Simulation summary

An F atom (bonded to Mo, and to Hf of the surface) of intact adsorbed MoF6 on fluorinated monoclinic HfO₂(-111) with a surface F density of 18.3 × 10¹⁴ cm⁻² (adsorbed at an areal density of 0.76/nm²) was studied in r2SCAN on r2SCAN+rVV10 geometries (remark: the surface is metastable, as it has a lower form; a bond of the surface opens), where its Bader charge of F (ground state) equals -0.65 e, its Bader charge of F (with the core hole, counting its charge) equals 0.00 e and its adsorbate's gain of Bader electrons with the core hole (which overstates the charge transfer) equals 0.08.